Computed values

Formula & Method & d_reactant(Zn-H), leaving ligand [angstrom] & Wiberg-Mayer bond order to the leaving group (total) & Relaxed force constant of the bond that breaks [N/m] & Bader charge of the leaving ligand in the reactant [e] & Electronic dissociation energy to unrelaxed fragments [kJ/mol] \\
\hline
the gas-phase reaction ZnHCl → ZnCl + H & PBE0-D3(BJ) & 1.502 & 0.66 & 242 & -0.29 & 334 \\
gas-phase reaction ZnH(OEt) → Zn(OEt) + H & PBE0-D3(BJ) & 1.495 & 0.68 & 244 & -0.30 & 342 \\
gas-phase reaction ZnH(NEtMe) → Zn(NEtMe) + H & PBE0-D3(BJ) & 1.503 & 0.64 & 238 & -0.33 & 346 \\